DFT results

formula & symmetry & case & functional & remark & result \\
\hline
vitreous Zr$_2$Al$_2$O$_7$ & - & over 5 supercells of 110 atoms each & rev-vdW-DF2 on r2SCAN+rVV10 geometries & a learned potential made the glass & calculated median Γ–Γ gap including band-tail levels 3.50 eV \\
a-SiO$_2$ surface, OH coverage 4.1 nm⁻² & - & etch step (*O)SiF3 + HF(g) → *OH + SiF4(g) (HF breaking the last Si-O back bond, with a neighbouring group of the surface as the proton's relay; once the site has reacted with 1 HF), initial bond lengths at one Si site: Si–F 1.56, 1.57, 1.57 Å, Si–O 1.59 Å, cell area 1.45 nm² & rev-vdW-DF2//r2SCAN+rVV10 & r2SCAN+rVV10 missed its lab check on barriers; a higher saddle may lie on the way; a lower path may exist; one patch of a glass that a learned potential made; one site of one small amorphous model; the saddle covers only a later part of the step; the saddle covers only part of the step; the surface is metastable, as it has a lower form & E$_a$,rev (from the adsorbed products) 1.98 eV \\
hexagonal close-packed Ru(11$\bar{2}$0) coated with a thin melt-quenched TaN film & - & areal atomic density of layer 45 nm⁻², 2 samples averaged, 80 Å² periodic surface cell & PBEsol + Boltzmann transport & the same calculation in r2SCAN missed its lab check; a learned potential made the layer & fraction of drift momentum lost in surface scattering, 1 - p (0 if specular) 0.723; Δρ·d per surface, thick-film limit, averaged over current directions 5.59 μΩ cm nm; Δρ·d per surface, thick-film limit, I ∥ [0001] 3.11 μΩ cm nm; Δρ·d per surface, thick-film limit, I ∥ [1$\bar{1}$00] 8.08 μΩ cm nm \\
a single Mg adatom on Mg(0001) & - & - & RPBE & the same calculation in r2SCAN+rVV10 missed its lab check on metal adatoms & adatom adsorption energy E$_{ads}$ (gas-phase atom as zero, negative if bound) -0.511 eV \\
Ir(111), with a quarter layer of O in fcc hollows (2×2) & - & band of the symmetric Ir-O stretch of O bonded to three Ir (4 modes per cell), 1.0 nm² per periodic cell & DFT (PBEsol) & - & ⟨d⟩ of the stretching bonds 2.036 Å \\
Rh(cyclo[CH2CH2CHCHCH2CHCHCH])(EtCp) adsorbed on Rh(211) & - & - & optB88-vdW//rev-vdW-DF2 & the same calculation in rev-vdW-DF2 missed its lab check; some starts fell apart, so it may be short-lived & ΔE$_f$ (vs. Rh(s), CH$_4$(g), H$_2$(g)) 11.32 eV \\
gas-phase reaction Si(NMe2)3(SMe) → Si(NMe2)3 + SMe & - & - & r2SCAN-D4//PBE0-D3(BJ) & not checked against measurements & bond dissociation enthalpy at 298 K 352.9 kJ mol⁻¹ \\
CH$_3$/Si(111) (1 ML, atop) & - & C atom (in CO2; bonded to 2 O, and to C of the surface) of reacted CO2 (turned into C2H3O2 (with CH3 from the slab, on Si)), surface coverage 0.87 nm⁻² & HSE06 ΔSCF on r2SCAN+rVV10 geometries & not checked against measurements; other products may be lower; less sure, as electrons probably drifted into a level that the hole pulls down & C 1s core-level shift with respect to C bound to 2 O atoms in gaseous CO$_2$ -5.47 eV \\
added gallium atom in amorphous SiOₓ at x = 1.5 & - & +1 charge state, average over supercells & PBEsol on r2SCAN geometries & not checked against measurements; the glass is a bond-switching model & migration barrier over 10 Å from the lowest-energy site 0.72 eV \\
the gas-phase ion-pair formation e⁻ + AlCl2(NH2) → AlCl2⁺ + NH2⁻ + e⁻ & - & - & PBE0-D3(BJ)//ωB97X-D3(BJ) & not checked against measurements & thermochemical onset at 0 K 11.77 eV \\
gas-phase dissociative electron attachment e⁻ + In(Me-amd) → In + Me-amd⁻ & - & Me-amd: N,N'-dimethylacetamidinato & r2SCAN-D4//ωB97X-D3(BJ) & not checked against measurements & thermochemical onset at 0 K 1.55 eV \\
monoclinic HfO2 & P21/c & interstitial Ni, charge +3, spin 1/2, about C1 symmetry, nucleus: Ni with 4 O at 1.83 Å and 2 Hf at 2.56 to 2.61 Å, part of the defect and with the most spin & DD-PBE0 on HSE06 geometries & not checked against measurements & nickel-61 quadrupolar coupling constant C$_Q$ 44.3 MHz \\